Calculated properties

formula, symmetry, system, theory, remark, result
Ca3PdGa3Sn2, P-62m, -, SCAN, -, DOS within ~0.4 eV of E_F 0.379 states/eV per atom
CoIn2Sc3, "P4/mmm, tetragonal", "neutral point defect Co(i), periodic cell with 24 atoms", HSE06, -, DOS within ~0.4 eV of E_F 0.297 states/eV per atom; spin polarisation near the Fermi level 14.91 %; total magnetic moment per cell 4.057 μ_B; largest atomic spin magnetic moment 1.783 μ_B
Pd5Pt3, "R-3m, rhombohedral", "point defect Ni(Pd) (site 3 of 3), substituted fraction x = 1/20", HSE06, "doubtful: the cells may be in different spin or electronic states, so their differences needn't come from the stated change", DOS within ~0.4 eV of E_F 0.583 states/eV per atom
L12 Ni3Fe, Pm-3m, "Ge substituting for Ni, 1 in 24", r²SCAN+rVV10, -, DOS within ~0.4 eV of E_F 0.669 states/eV per atom; spin polarisation near the Fermi level -57.23 %; largest atomic spin magnetic moment 3.202 μ_B